Computed values

rVV10 predicts that Mg5SSe4 [Immm] has a calculated lowest direct bandgap of 1.729 eV.

SG4 predicts that an In_{Ag} center (site 3 of 3) in monoclinic Ag2Cu [#12] (1/24 substitution) has a N(E) within ~0.4 eV of E_F of 0.284 states/eV per atom.